| formula | symmetry | system | theory | remark | result | observed |
|---|---|---|---|---|---|---|
| RbLuSe2 | R-3m | K substitutional on Rb, 1 out of 7 | DFT-PBE | - | calculated largest energy gap near the Fermi level 2.038 eV; calculated energy of the lowest unoccupied state relative to the highest occupied state 2.038 eV | - |
| ordered Ge1.5Si5.5C | Cm | - | DFT-PBEsol | - | nearest-neighbor distance averaged over Ge atoms 2.243 Å | - |
| NbW2MoS8 | Pmm2 | - | rev-vdW-DF2 | - | density of electronic states g(E) within roughly 0.4 eV on either side of the Fermi level 0.229 states/eV per atom | - |
| Cu2PdSn | P2_1/m | - | MACE-MPA-0 (machine-learned potential) | - | mean atomic volume 15.1 Å3/atom | - |
| Al3Co | Pm-3m | - | optB88-vdW | - | density of electronic states g(E) within roughly 0.4 eV on either side of the Fermi level 0.418 states/eV per atom; modulus of rigidity (Hill average) 59.17 GPa; polycrystalline Young's modulus (Hill) 153.2 GPa; highest phonon frequency at q = 0 for the cell used in the calculation 386.6 cm^-1; ΔE_mix vs. Fm-3m Al and Fm-3m Co -225.4 meV/atom; Voigt-Reuss-Hill Poisson ratio ν_VRH 0.295 | - |
| Sb2S3 | R-3m | 2D sheet, 3-layer | r2SCAN+D3(BJ) | - | avg. NN distance r_NN 2.701 Å; distance between the outermost atomic planes 25.05 Å; mean interlayer spacing ⟨d⟩ 9.289 Å | - |
| PdTa2S4Se2 | Cm | 2D sheet, 1 layer thick | r2SCAN+rVV10 | - | density of electronic states g(E) within roughly 0.2 eV on either side of the Fermi level 0.140 states/eV per atom | - |
| AuIn | P4/mmm | - | DFT-r2SCAN | - | calculated bandgap energy 0.00 eV | AuIn (phase not stated): band gap 0 eV (a metal, no gap) |
| ordered Hf0.25Zr0.75 | P-6m2 | (11-20)-oriented surface, film thickness 9.5 Å | RPBE | doubtful: it includes the strain energy of another functional's geometry | surface energy γ 1.54 J m⁻² | - |
| Co3NiSi8 | Pmmm | neutral Si vacancy (next to 2 Co and 2 Ni), 24-atom cell, from the pure elements | RPBE | doubtful: it includes the strain energy of another functional's geometry | E_f 1.68 eV | - |
| Ta2NbSi6 | C222 | (001)-oriented surface, film thickness 19.8 Å | DFT-PBEsol | doubtful: it includes the strain energy of another functional's geometry | surface energy γ 2.67 J m⁻² | - |
| ZnSnO3 | C2/m | (001)-oriented surface, film thickness 12.0 Å | MACE-MPA-0 (machine-learned potential) | - | surface energy γ 0.61 J m⁻² | - |